1. tetragonal intermetallic Zr3Au2In (space group P4/mmm), -1% uniaxial strain along [001]: DFT-PBEsol (remark: doubtful) energy relative to the unstrained cell 0.254 meV/atom